When cadmium zinc antimonide (CdZnSb2) in Pca21, #29 is calculated with DFT (r2SCAN), the volume is 27 Å3/atom. We ran r2SCAN+rVV10 on PHF4 in Cmcm and found that its bulk elastic modulus is 14 GPa. We ran DFT (r2SCAN) on cesium calcium hydride (Cs2CaH4) in I4/mmm, #139 and found that its formation enthalpy is -0.4 eV/atom. When CdZnO2 in I-42d is calculated with r2SCAN+rVV10, the volume is 14 Å3/atom. We ran DFT (r2SCAN) on MgRu2RhIr2 intermetallic in P4mm, #99 and found that its shear modulus is 143 GPa and its Young's modulus E is 360 GPa. When copper sulfide (Cu2S) in P-3m1, #164 is calculated with HSE06+D3, the net spin moment is 0.0 μB per atom. We ran DFT (r2SCAN) on the (0001) surface of CrSi12As6 in R-3 and found that its electron work function is 3.8 eV. When LiAg4Au4 intermetallic in I4/mmm, #139 is calculated with DFT (r2SCAN), the volume is 17 Å3/atom. We ran r2SCANh, of the electrons alone, at long wavelengths on TiGaCdLaO6 in Pc, #7 and found that its birefringence δ is 0.024 and its real part of the refractive index is 2.215. We ran r2SCAN+rVV10 on the (110) Cd3Li2GeTe3SeS2 surface in P1, #1 and found that its surface energy σ is 0.4 J/m^2. We ran r2SCAN+rVV10 on ZnSb2 in P41212 (temperature: 300) and found that its lattice thermal conductivity κL in the c direction at 300 K from the phonon BTE with the r2SCAN functional is 5.07 W/m·K. We ran r2SCAN+U on aluminum tungsten oxide (Al2WO6) in P42/mnm, #136 and found that its net spin moment is 0.0 μB per atom. Measurements on Cu2Te (phase not stated) find a formation enthalpy of -10 kcal/mol (298 K). When Cu2Te in P-3m1 is calculated with r2SCAN+D4, the formation enthalpy is 0.3 eV/atom. We ran r2SCANh on bismuth iron gallium oxide (Bi2FeGaO6) in R3, #146 and found that its calculated direct gap Eg^dir is 3.19 eV, its calculated electronic band gap Eg with SOC included is 3.03 eV, its ρ is 8.64 g/cm³ and its energy relative to competing phases is 44 meV atom⁻¹. When TeO in P42/mmc, #131 is calculated with hybrid DFT (HSE06), the net spin moment is 0.0 μB per atom. Experimentally, Sr3Al2O6 (Pa-3) has a band gap of 6.3 eV. When strontium aluminum oxide (Sr3Al2O6) in R-3c, #167 is calculated with hybrid DFT (HSE06), the calculated direct gap Eg^dir is 5.06 eV, the ρ is 4.06 g/cm³ and the energy relative to competing phases is 15 meV atom⁻¹. We ran DFT (r2SCAN) on Nb5Se4 in I4/m and found that its ρ is 7.60 g/cm³, its energy relative to competing phases is 12 meV atom⁻¹, its cohesion energy is 5.50 eV/atom and its DOS(EF) is 0.53 per eV per atom. We ran hybrid DFT (HSE06) on magnesium indium phosphide (Mg3InP3) in R3m, #160 and found that its volume is 23 Å3/atom. When InAgTeSe in I212121, #24 is calculated with r2SCAN+D4, the bulk elastic modulus is 47 GPa. When barium strontium gallium antimonide (Ba4Sr7GaSb9) in Iba2, #45 is calculated with r2SCAN+rVV10, the formation enthalpy is -1.2 eV/atom. When the (11-23) surface plane of lanthanum titanium oxide (La4Ti3O12) in R-3, #148 is calculated with DFT (r2SCAN), the surface energy σ is 1.2 J/m^2. When yttrium aluminum oxide (Y4Al2O) in I4/mmm, #139 is calculated with phonons alone in r2SCAN, at 300 K, the electron λ_mfp (300 K, r2SCAN, any SOC correction applied) is 6.5 nm and the intrinsic (phonon-limited) resistivity ρ at 300 K is 112.04 μΩ·cm. When TlNbSe3 in Pnma is calculated with r2SCAN+rVV10, the volume is 26 Å3/atom. We ran r2SCAN+rVV10 on Y3CaTe3I2 in P3m1, #156 and found that its formation enthalpy is -1.6 eV/atom.